Calculated properties

Calculations on As on In's site near the interface of HfO2 on In-terminated InAs(001) (0.9 Å into the InAs from interface 2, the lower cation-terminated (001) face of InAs against HfO2, at a site bonded to 2 As + 2 O) with HISS (remark: one site in one model; one charge is only metastable; the same calculation in HSE06 missed its lab check) yield a (+2/+1) charge transition level above the VBM of InAs of 0.94 eV, a (+2/0) charge transition level above the VBM of InAs of 0.84 eV and a (+1/0) charge transition level above the VBM of InAs of 0.74 eV.

With one-shot HSE06 on r2SCAN+rVV10 orbitals and geometries, we obtain for an unsupported 6-cation-layer (001) slab cleaved from ferroelectric o-ZrO₂ (Pca21) (polar axis c, 1×2 cell, with 2 × (OH⁻ added on the positive face and H⁺ added on the negative face), doped with 2 Y for Zr and 1 O vacancy per 53 Å² cell, dopants in the middle layers) (remark: not checked against measurements; the doped film is only metastable; includes a rearrangement of a face) an energy of solution of cubic bixbyite Y₂O₃ with formation of monoclinic ZrO₂ of -0.131 eV per Y.

Calculations on Ag at the (11-21)[1-100] symmetric tilt grain boundary in hcp Ru (substituting for Ru, 4.77 solute atoms per nm²) with DFT (r2SCAN) yield a minimum Ag-Ru distance of 2.62 Å, a Bader charge of the Ag solute of -0.13 e and an expansion normal to the boundary relative to the clean boundary of 0.11 Å.

Calculations on RhCl(PF₃)₂ adsorbed on O-precovered Rh(111) with 10.2 O atoms per nm² (1.57 nm² cell) with rev-vdW-DF2 (remark: this method missed its lab check on clean surfaces) yield an E_ads (negative if bound) of -2.31 eV.

With PBEsol on HSE06 geometries, we obtain for Mg on Si's site next to Si on C's site in 4H-SiC (P63mc) (4H polytype, charge +3, spin 1/2, on the quasi-cubic site of C and the quasi-cubic site of Si, about Cs symmetry, nucleus: Si with 3 C at 1.86 to 1.89 Å, 3.25 Å from the atom with the most spin) a spin density integrated over the atom's Voronoi cell of 0.008 electrons.

With rev-vdW-DF2, we obtain for the reaction MoF5* + SiCl3* → MoF4* + SiCl3F* on Si-terminated Mo5Si3(110) (remark: a much lower path may exist; further bonds break past the saddle) a Mo-F bond length in the transition state (breaking bond) of 2.38 Å, a TS F···Si distance (bond formation) of 2.40 Å, an absolute value of the transition-state imaginary frequency, frozen slab of 220 cm^-1, a total net Bader charge of the adsorbed species in the TS geometry of -2.36 e and a change in forward activation energy on including zero-point energy of -0.05 eV.

Calculations on the Cr_In defect in ordered In₀.₂₅Al₀.₇₅P (P4̄3m, No. 215) (an ordered alloy) with hybrid DFT (HSE06) (remark: this method missed its lab check) yield a highest stable charge state of 1 e.

Calculations on Ta on Al's site in alpha-Al2O3 (R-3c) (net spin 3 μB at charge -1 and 2 μB at charge -2) with DD-r2SCAN (remark: one vibration describes it poorly; from an extrapolated curve; such barriers missed their lab check, and real ones can be far lower) yield a height of the crossing point above the initial-state minimum in the configuration coordinate diagram, electron capture at q = -1 of 0.71 eV and a Marcus activation energy for electron capture by the defect in charge state -1 of 0.22 eV.

Calculations on SiH₂Cl₂* → SiHCl₂* + H* on Si-terminated PtSi(011) (b < a < c) with 15.8 Si nm⁻² preadsorbed (1.58 nm² cell) with rev-vdW-DF2 (remark: this method missed its lab check on clean surfaces' barriers; the search may have missed a lower arrangement of the layer) yield an E_a from the adsorbed reactant of 0.65 eV and a TS energy vs. gas-phase reactant of 0.22 eV.

Calculations on Si₀.₅Ge₀.₅(100) p(2×2) buckled-dimer surface with 13.1 H atoms nm⁻² adsorbed on the initially clean surface (1.23 nm² cell) with rev-vdW-DF2//r2SCAN+rVV10 (remark: a rebuilt layer, which a real surface needn't reach; one random arrangement of the alloy; r2SCAN+rVV10 missed its lab check on level shifts) yield a shift of the vacuum level from the unmodified surface, relative to the potential deep in the slab of -0.19 eV.

Calculations on B on Si's site next to Te on Si's site in diamond cubic Si (Fd-3m) (charge 0, spin 1/2, about Cs symmetry, nucleus: Si with 3 Si at 2.34 Å and 1 Te at 2.64 Å, 4.21 Å from the atom with the most spin) with PBEsol on HSE06 geometries (remark: the cell is far too small for this state; sensitive to the k-mesh; the isotropic part lacks core polarization) yield a ²⁹Si isotropic hyperfine coupling constant of -4.60 MHz and an A_dip(²⁹Si) (A∥ = A_iso + 2A_dip) of -5.92 MHz.

With DFT (r2SCAN), we obtain for Au on N's site in Ti2CN (I41/amd) (an ordered alloy) a q_Bader(Au) of -0.89 e, a magnetic moment on the Au atom of 0 Bohr magnetons, a defect relaxation volume of 18.4 Å3, a minimum Au-Ti distance of 2.41 Å, a minimum Au-C distance of 3.03 Å and a minimum Au-N distance of 3.05 Å.

Calculations on the Li_Mg-Va_O complex in rock-salt MgO (charge 0, spin 1/2, about C4v symmetry, nucleus: O with 6 Mg at 2.09 to 2.11 Å, 4.66 Å from the atom with the most spin, mean of 4 alike) with DD-PBE0 on HSE06 geometries yield a ¹⁷O isotropic hyperfine coupling constant of -1.15 MHz, a ¹⁷O dipolar hyperfine coupling T (A∥ = a_iso + 2T) of -0.14 MHz, a ¹⁷O quadrupole coupling constant of -0.05 MHz and a spin density integrated over the atom's Voronoi cell of 0.001 electrons.

With CCSD(T)//ωB97X-D3(BJ), we obtain for the gas-phase ligand exchange Hf(CH3O)2(CH3)2 + Al(CH3)3 → Hf(CH3O)(CH3)3 + Al(CH3O)(CH3)2 (remark: not checked against measurements) a reaction enthalpy ΔH_r (298 K) of 51.2 kJ mol⁻¹.

Calculations on the Taᵢ defect in ordered ZnSe₀.₂₅S₀.₇₅ (P4̄3m, No. 215) (an ordered alloy) with DD-RSH-CAM (remark: a lower state may be missing; this method missed its lab check on levels) yield a ZPL position for electron capture by a center of charge +3 of 2.76 eV, a relaxation energy for electron capture in charge state +3 of 0.27 eV, a mean phonon energy ħω for electron capture at q = +3 of 31 meV, a lower bound on the Huang–Rhys factor S for electron capture in charge state +3 of 8.5, a classical ΔE_b for nonradiative electron capture at charge +3 of 5.84 eV and an emission peak energy for radiative electron capture in charge state +3 of 2.50 eV.

Calculations on an O atom (bonded to 4 Zn; 3.28 Å from the defect) at an O vacancy holding one H (charge +1; as H on metal; the missing O was bonded to 1 In and 3 Zn; nearest metals Zn at 2.0 Å, Zn at 2.2 Å, In at 2.6 Å, Zn at 2.7 Å and Zn at 3.2 Å) in amorphous In-Zn oxide (In:Zn = 1:5) with HSE06 on r2SCAN geometries (remark: such values missed their lab check; a learned potential made the glass) yield a nuclear quadrupole coupling constant C_Q of ¹⁷O of 3.75 MHz.

Calculations on an O atom (bonded to 4 In; 3.82 Å from the defect) at interstitial H (charge +1; as a hydroxyl; nearest metals In at 2.5 Å, In at 2.5 Å, In at 2.6 Å, In at 2.9 Å and Ga at 3.0 Å) in a-In-Ga-O (cation ratio In:Ga = 2:1) with DFT (r2SCAN) (remark: such values missed their lab check; a learned potential made the glass) yield a nuclear quadrupole coupling constant C_Q of ¹⁷O of 4.56 MHz and an electric field gradient asymmetry parameter of 0.39.

Calculations on a surface O atom (bonded to 2 Sn, and to Sn of the adsorbate; 0.6 Å below the adsorbate-free surface's top heavy atom) beside the adsorbed product of the step (O)2Sn(NMe2)2* + H2O → (O)2Sn(NMe2)(OH)* + HNMe2 (earlier: Sn(NMe2)4 binds at O-H and loses NMe2 as HNMe2, then the grafted group loses NMe2 as HNMe2 to another O-H) on hydroxylated rutile SnO₂(110), 4.7 OH_t and 4.7 OH_b per nm² (coverage 0.78 per nm²) with r2SCAN on r2SCAN+rVV10 geometries (remark: one NMe2 had taken a further hydrogen beforehand, which the equation doesn't show; the product may have lower forms) yield a Q_Bader of O (ground state) of -1.28 e and a Bader charge on O in the core-hole state, including the charge of the hole of -0.80 e.

With RPBE on rescaled r2SCAN geometries, we obtain for the Pᵢ defect in Ta₂N (tantalum nitride) (P3̄1m, No. 162) (P takes a site of N and pushes that atom out, under 1 bar of P2, if no compound forms) (remark: not checked against measurements; the lowest interstitial has a host atom off its site, which may take a high barrier to reach; in the undisturbed crystal it would dissolve less, bind to vacancies more strongly and perhaps move faster) a log₁₀ solubility of P (P/host atomic ratio) at 100 °C of -28.3, a log₁₀ solubility of P (P/host atomic ratio) at 400 °C of -17.9 and a log₁₀ solubility of P (P/host atomic ratio) at 800 °C of -13.1.

Calculations on an O atom (neighbours Ga at 1.84 Å (which has 4 O), Ga at 1.84 Å (4 O), Ga at 1.96 Å (5 O)) in a-Ga-Zn-O (cation ratio Ga:Zn = 1:2) (defect-free, quenched sample 4, 1 eV broadening, energy scale calibrated to ZnO's measured peak) with LAK with a full core hole on r2SCAN geometries (remark: not checked against measurements; a learned potential made the glass) yield a cross section at the 1st of 4 maxima in the O K-edge NEXAFS spectrum of 1.18 Mb, a maximum cross-section σ_max of O K-edge absorption peak 2 of 4 of 0.69 Mb, an oxygen K-edge X-ray absorption cross section at peak 3 of 4 of 0.61 Mb and an O K-edge XAS peak cross-section (peak 4 of 4) of 0.60 Mb.

With rev-vdW-DF2 with HSE06 band edges, we obtain for the Naᵢ defect in galena (PbS) (with the pure elements as reservoirs) (remark: a lower state may be missing; not checked against measurements) a formation energy with the Fermi level at midgap of 0.16 eV and a defect charge state q (E_F at midgap) of 1 e.

With DFT (r2SCAN), we obtain for GaP (space group F-43m) doped with Be to 1.5×10²¹ cm⁻³ (6.25% substitution of Ga) (periodic array of neutral dopants, at the undoped r2SCAN lattice, site symmetry -43m) (remark: not checked against measurements) an average Be nearest-neighbor distance of 2.220 Å, a shift of Be away from its nominal lattice site of 0.00 Å and a mean bond distance between the atom to be replaced and its first neighbours in the perfect host crystal of 2.361 Å.

With DFT (PBEsol), we obtain for the band of the C-O stretch of CO bonded to three Cu (one mode per cell) at the reacting site after the step Mo(CO)6 → Mo(CO)5* + CO* on bare copper (111) substrate (0.9 nm² cell) (remark: such values missed their lab check in r2SCAN+rVV10; the product may have lower forms) a harmonic frequency of 1849 cm^-1.

Calculations on an O atom (bonded to 1 In, 2 Ga and 1 Zn; 2.80 Å from the defect) at an O vacancy (charge 0; the missing O was bonded to 2 In, 1 Ga and 1 Zn; nearest metals Ga at 1.4 Å, In at 2.0 Å, In at 2.2 Å, Zn at 2.6 Å and Ga at 3.2 Å) in amorphous phase of In-Ga-Zn-O with 3:1:1 cation stoichiometry with LAK on r2SCAN geometries (remark: such values missed their lab check; a learned potential made the glass; it may ionize in a larger cell) yield a nuclear quadrupole coupling constant C_Q of ¹⁷O of -3.87 MHz.

With PBEsol on HSE06 geometries, we obtain for a Ga vacancy with added 2 H (charge +2; spin moment 1 μB; 2.3 Å into the amorphous InGaZnO4 from the interface; nearest its centre are O at 1.7 Å, O at 2.0 Å and H at 2.3 Å) in a stack of a-HfO₂/a-InGaZnO₄ stack (remark: atoms' shifts narrowly missed their lab check; one small model of the interface; includes a wider rearrangement of the stack; atoms move off their sites) a defect-induced Hf 4f core-level binding-energy shift without final-state effects, for an individual atom 5.9 Å from the defect centre of 0.31 eV.

With DFT (r2SCAN), we obtain for a Ga atom (neighbours O at 1.88, 1.88, 1.89 and 1.95 Å; nearest metal Zn at 3.02 Å; 2.27 Å from the defect) at an O vacancy (charge +2; the missing O was bonded to 1 Ga and 2 Zn; nearest metals Ga at 2.3 Å, Zn at 2.4 Å, Zn at 2.9 Å, Ga at 2.9 Å and Ga at 3.1 Å) in a-Ga-Zn-O (cation ratio Ga:Zn = 1:1) (remark: such values missed their lab check; a learned potential made the glass) a ⁷¹Ga quadrupolar coupling constant C_Q of 57.4 MHz and an electric field gradient asymmetry parameter of 0.11.

Calculations on an N dangling bond (two Si back-bonds) near the interface of nitrided SiO₂ on Si₀.₇₅Ge₀.₂₅(110) under strain to the Si lattice (0.3 Å into the amorphous SiO2 from interface 2, total charge 0, reaction: N-H → bare N + H on a nearby anion) with RPBE (remark: one path at one site in one model; not checked against measurements) yield a barrier for the forward reaction of 2.16 eV, an energy of the transition state relative to the final state of 0.04 eV and a reaction energy ΔE_r (E_FS − E_IS) of 2.11 eV.

With DD-PBE0 on HSE06 geometries, we obtain for Ge on Al's site next to Ti on Al's site in wurtzite AlN (P63mc) (charge +1, spin 1/2, about Cs symmetry, nucleus: Al with 4 N at 1.85 to 1.94 Å, 3.19 Å from the atom with the most spin, mean of 2 alike) (remark: the isotropic part lacks core polarization) an a_iso(²⁷Al) of 4.74 MHz and a ²⁷Al anisotropic hyperfine constant b (A∥ = a + 2b) of 0.60 MHz.

With r2SCAN on r2SCAN+rVV10 geometries, we obtain for a surface O atom (bonded to H and 2 Ti; level with the adsorbate-free surface's top heavy atom) beside reacted acetic acid (split into C2H3O2 (on Ti) and H (on O)) on clean rutile TiO₂(110) (coverage 0.87 per nm²) (remark: other products may be lower) a Q_Bader of O (ground state) of -1.26 e and a Bader charge on O in the core-hole state, including the charge of the hole of -0.79 e.

With a collision-limit estimate on CCSD(T)//PBE0-D3(BJ), we obtain for the gas-phase reaction VCl3(OiPr) → VCl3 + OiPr (remark: not checked against measurements; the program warned about an electronic state) an upper-limit estimate of log10(k_∞ / s⁻¹) at T = 200 °C of -19.1, an upper-limit estimate of log10(k_∞ / s⁻¹) at T = 300 °C of -12.4 and an upper-limit estimate of log10(k_∞ / s⁻¹) at T = 400 °C of -7.6.

With B3LYP-D4/C-PCM with no outer waters, we obtain for [Cr(C₂H₇NO)(C₂H₈NO)(OH)(H₂O)₂]3+ in water (octahedral, quartet, ligand bound by 2 alcohol OH and 1 amine N, protonated at amine N and coordinated alcohol O ×2; ligand, in any protonation state: ethanolamine) an O–H distance for the bond involving the most positive hydrogen atom of 0.973 Å, a zero-point energy correction of 739.4 kJ mol⁻¹ and a ligancy of Cr of 6.

Calculations on Ni₅Al₃ in amorphous form (melt-quenched, begun with parallel moments, atoms at rest) with r2SCAN + Kubo-Greenwood on PBEsol geometries (remark: the same calculation in PBEsol missed its lab check on glasses; this functional tends to overestimate metals' moments; a learned potential made the glass) yield a residual resistivity of one spin channel alone, spin parallel to the starting moments of 180 μΩ cm and a spin-channel residual resistivity, antiparallel to the starting moments of 180 μΩ cm.